compound & symmetry & case & functional & remark & result & experiment \\
\hline
In₅ZnCa & P4/mmm, no. 123 & Ga on the In site (GaIn) (12-fold site), substituted fraction x = 1/20 & r2SCAN+rVV10+SOC & - & density of states within about 0.4 eV of the Fermi energy 0.398 states/eV per atom & - \\
Ti4Fe5Ga & P4/mmm & (101) surface, 5.7 Å film & PBEsol & - & workfunction 3.76 eV & - \\
Al₈Sc₃La & Cm, no. 8 & neutral La-on-Sc antisite (LaSc) (next to 12 Al and 4 Sc), 36-atom supercell, referenced to the pure elements & HSE06 & doubtful: it includes the strain energy of another functional's geometry & E_form 0.39 eV & - \\
Ni₅PdMn₄ & Pmmm, no. 47 & - & HSE06 & doubtful: it relaxed to a cell whose proportions differ from the given one's by over 8% & net magnetic moment μ 2.10 Bohr magnetons per atom & - \\
AlKS₂ & C2, no. 5 & Pb on the Al site (PbAl) (site 2 of 2), substituted fraction x = 1/8 & mBJ & - & net magnetic moment of the simulation cell (spin only) 1 μ_B; maximum site-projected spin moment 0.294 μ_B & - \\
SnPb₆S₇ & Immm, no. 71 & As on the S site (AsS) (site 4 of 4), substituted fraction x = 1/14 & TM & - & calculated gap between the highest occupied and lowest unoccupied levels 0.000 eV & - \\
lithium fluorosilicate & P321, no. 150 & - & PBEsol+D3 & doubtful: it includes the strain energy of another functional's geometry & ΔEf -3.16 eV/atom & formation enthalpy = -2880 kJ/mol, or -3.317 eV/atom (298.15 K) \\
ordered BeZnS₁.₆Te₀.₄ & Cm, no. 8 & neutral Zn-on-Be antisite (ZnBe) (site 3 of 5), 40-site supercell & HSE06 & - & calculated widest DOS gap near the Fermi level EF 1.936 eV; calculated gap between the highest occupied and lowest unoccupied levels 1.936 eV & - \\